strained cells' levels (r²SCAN, without spin-orbit coupling) run on Ca2P2Se6 (space group P21/c) finished: holes' deformation potential = 0.8 eV